Simulation summary

r2SCAN predicts that Ta3W2Pd (space group P4/mmm) has a shear modulus of 63.0 GPa, an elastic modulus of 174 GPa, a Poisson coefficient of 0.38, a density ρ of 16.8 g/cm^3, an incompressibility K of 237 GPa and a universal anisotropy factor A$_U$ of 0.35.

r2SCAN gives Cu2PO4 (space group P-1) a shear modulus of 38.5 GPa, an elastic modulus of 100 GPa, a Poisson coefficient of 0.30, a density ρ of 4.53 g/cm^3, an incompressibility K of 75.9 GPa and a universal anisotropy factor A$_U$ of 2.0.

r2SCAN predicts that Li$_5$ReO$_6$ (space group C2/m, #12) has a shear modulus of 69.4 GPa, an elastic modulus of 167 GPa, a Poisson coefficient of 0.20, a density ρ of 5.14 g/cm^3, an incompressibility K of 93.4 GPa and a universal anisotropy factor A$_U$ of 0.62.

r2SCAN predicts that Ti5Ta4W2 (space group P-1) has a shear modulus of 42.7 GPa, an elastic modulus of 118 GPa, a Poisson coefficient of 0.38, a density ρ of 11.7 g/cm^3, an incompressibility K of 159 GPa and a universal anisotropy factor A$_U$ of 0.27.

r²SCAN+rVV10 gives KYTe$_2$ (space group R-3m, #166) a shear modulus of 20.4 GPa, an elastic modulus of 50.6 GPa, a Poisson coefficient of 0.24, a density ρ of 4.55 g/cm^3, an incompressibility K of 32.1 GPa and a universal anisotropy factor A$_U$ of 0.84.

r²SCAN+U predicts that Ca$_6$MnO$_8$ (space group Fm-3m, #225) has a shear modulus of 76.6 GPa, an elastic modulus of 188 GPa, a Poisson coefficient of 0.23, a density ρ of 3.41 g/cm^3, an incompressibility K of 116 GPa and a universal anisotropy factor A$_U$ of 0.03.

r2SCAN predicts that YIr$_3$Ga$_2$ (space group P6/mmm, #191) has a shear modulus of 96.8 GPa, an elastic modulus of 249 GPa, a Poisson coefficient of 0.29, a density ρ of 13.1 g/cm^3, an incompressibility K of 194 GPa and a universal anisotropy factor A$_U$ of 0.04.

r2SCAN predicts that Lu$_2$CuO$_4$ (space group I4/mmm, #139) has a shear modulus of 62.4 GPa, an elastic modulus of 167 GPa, a Poisson coefficient of 0.34, a density ρ of 9.67 g/cm^3, an incompressibility K of 167 GPa and a universal anisotropy factor A$_U$ of 6.0.

r2SCAN gives La6Pd13Zn4 (space group Im-3m) a shear modulus of 36.2 GPa, an elastic modulus of 97.4 GPa, a Poisson coefficient of 0.35, a density ρ of 8.98 g/cm^3, an incompressibility K of 106 GPa and a universal anisotropy factor A$_U$ of 0.49.

r2SCAN predicts that Ti4AuAsN2 (space group P-6m2) has a shear modulus of 85.8 GPa, an elastic modulus of 223 GPa, a Poisson coefficient of 0.30, a density ρ of 7.79 g/cm^3, an incompressibility K of 188 GPa and a universal anisotropy factor A$_U$ of 0.04.

r2SCAN predicts that La$_3$Mg$_3$IrAu$_2$ (space group P-62m, #189) has a shear modulus of 20.0 GPa, an elastic modulus of 54.5 GPa, a Poisson coefficient of 0.36, a density ρ of 8.08 g/cm^3, an incompressibility K of 65.9 GPa and a universal anisotropy factor A$_U$ of 0.38.

r²SCAN+rVV10 gives Y$_4$BiAsTe$_2$ (space group P2/m, #10) a shear modulus of 40.8 GPa, an elastic modulus of 102 GPa, a Poisson coefficient of 0.25, a density ρ of 6.54 g/cm^3, an incompressibility K of 68.0 GPa and a universal anisotropy factor A$_U$ of 1.2.